First-principles data

Formula  Case  Method  Remark  Thermodynamic charge-state transition energy (+2/+1) measured from the valence band top of amorphous In2O3 [eV]
interstitial O near the interface of amorphous HfO2 on amorphous In2O3  1.4 Å into the amorphous In2O3 from interface 1, bonded to 2 In + 1 O at charge +2, bonded to 4 In at charge -2  TASK  one site in one model; a metastable level in HSE06; the glass itself may hold the carrier; includes a wider rearrangement of the stack; the defect moves or rebonds away from this site; not converged with the cell's size; its depth differs with its charge; the same calculation in HSE06 missed its lab check  0.10